(101̄0)-oriented NbLi₂F₆ surface (space group P3̄1m) by r²SCAN → ionisation energy 3.74 eV
(100)-oriented AgNaRbSbSe₄ surface (space group I4̄) by r²SCAN+rVV10 → ionisation energy 5.44 eV